crystal  symmetry  method  remark  result  experiment
NbNa2SbO6  R3, rhombohedral  G0W0 with the Bethe-Salpeter equation (from r2SCAN)  -  calculated G0W0+BSE optical gap 4.23 eV; lowest zero-momentum exciton energy E_X (G0W0/BSE) 4.26 eV; calculated electron–hole binding energy counted in the optical gap E_opt 0.99 eV  -
As2O3  Cc, monoclinic  G0W0 with the Bethe-Salpeter equation (from r2SCAN)  estimated for the indirect exciton, with the direct one at 5.47 eV  calculated G0W0+BSE optical gap 5.36 eV  As2O3 (monoclinic, P21/c): band gap = 4.0 eV
ScLiGeS4  Pnma, orthorhombic  G0W0 with the Bethe-Salpeter equation (from r2SCAN)  estimated for the indirect exciton, with the direct one at 2.75 eV  calculated G0W0+BSE optical gap 2.59 eV  -
MgBO2F  P21/c  G0W0 with the Bethe-Salpeter equation (from r2SCAN)  estimated for the indirect exciton, with the direct one at 10.04 eV  calculated G0W0+BSE optical gap 9.81 eV  -